1. rhombohedral Mn₅Ni₈Sn₃ [R-3m]: r2SCAN meta-GGA G 40 GPa, Young's modulus 109 GPa
2. orthorhombic PtSn₃Sr₃ [Imm2]: r2SCAN meta-GGA G 16 GPa, Young's modulus 43 GPa
3. cubic Fe₃Ge [Pm-3m]: r2SCAN meta-GGA G 74 GPa, Young's modulus 194 GPa
4. La4SnSb2 [I-42d]: r2SCAN meta-GGA G 27 GPa, Young's modulus 70 GPa
5. Y3Zr2N4 [P-3m1]: r2SCAN meta-GGA G 75 GPa, Young's modulus 194 GPa
6. trigonal HgNi₂Se₃ [P-3m1]: r2SCAN meta-GGA G 23 GPa, Young's modulus 61 GPa
7. rhombohedral Al₂N₃Ti₅ [R-3m]: r2SCAN meta-GGA G 132 GPa, Young's modulus 320 GPa
8. tetragonal ordered GeTe₀.₈Se₀.₂ [I4/mmm]: r2SCAN+rVV10 G 45 GPa, Young's modulus 106 GPa
9. Ti6C5 [C2/m]: r2SCAN meta-GGA G 173 GPa, Young's modulus 409 GPa
10. hexagonal AlN₃Sc₄ [P6₃/mmc]: r2SCAN meta-GGA G 111 GPa, Young's modulus 267 GPa
11. alpha-NaFeO2-type HfN₂Sr: r2SCAN+rVV10 G 126 GPa, Young's modulus 304 GPa
12. Cu2SiTe3 [Imm2]: r2SCAN+rVV10 G 28 GPa, Young's modulus 72 GPa